| Formula | Functional | Remark | Result |
|---|---|---|---|
| melt-quenched amorphous O60Zn20Sn20 | r2SCAN+rVV10 | a learned potential made the glass | mass density (ρ) 6.34 g/cc |
| melt-quenched amorphous Ge6Si19Te40.5Se34.5 (at.%) | a learned potential | - | mass density (ρ) 4.180 g/cc; atomic density 28.406 atoms/nm³; average CN 2.534 |
| melt-quenched amorphous (SiO2)0.667(GeO2)0.258(B2O3)0.075 | r2SCAN+rVV10 | a learned potential made the glass | mass density (ρ) 2.56 g/cc |
| melt-quenched amorphous (HfO2)0.571(La2O3)0.242(ZrO2)0.186 | r2SCAN+rVV10 | a learned potential made the glass | mass density (ρ) 7.526 g/cc; Young's modulus 115.842 GPa; average cation coordination number 6.586; avg. bond length 2.275 Å; formation energy per atom (E_form) -3.760 eV/atom |
| melt-quenched amorphous (HfO2)0.485(Ta2O5)0.212(BaO)0.303 | r2SCAN+rVV10 | a learned potential made the glass | mass density (ρ) 7.63 g/cc |
| melt-quenched amorphous (Y2O3)0.37(SiO2)0.37(TiO2)0.164(HfO2)0.096 | r2SCAN+rVV10 | a learned potential made the glass | mass density (ρ) 4.72 g/cc |
| melt-quenched amorphous Si43Se57 (at.%) | r2SCAN+rVV10 | a learned potential made the glass | mass density (ρ) 3.215 g/cc; Young's modulus 21.668 GPa; mean coordination number (MCN) 2.867; avg. bond length 2.309 Å; formation energy per atom (E_form) -0.301 eV/atom |
| amorphous Al78B10Li7Si5 oxide | r2SCAN+rVV10 | a learned potential made the glass | mass density (ρ) 2.92 g/cc |
| a-Fe86P14 (at.%) | r2SCAN meta-GGA | a learned potential made the glass; some cells are partly ordered | mass density (ρ) 7.26 g/cc |
| amorphous Ge23In18S59 | r2SCAN+rVV10 | a learned potential made the glass | mass density (ρ) 3.818 g/cc; Young's modulus 32.363 GPa; mean coordination number (MCN) 3.147; avg. bond length 2.430 Å; formation energy per atom (E_form) -0.400 eV/atom |
| melt-quenched amorphous Ge22Si44S34 (at.%) | r2SCAN+rVV10 | a learned potential made the glass | mass density (ρ) 2.90 g/cc |
| melt-quenched amorphous Al0.54Lu0.46O1.11N0.26 | r2SCAN+rVV10 | a learned potential made the glass | mass density (ρ) 6.377 g/cc; Young's modulus 138.063 GPa; average cation coordination number 5.031; avg. bond length 2.059 Å; formation energy per atom (E_form) -3.060 eV/atom |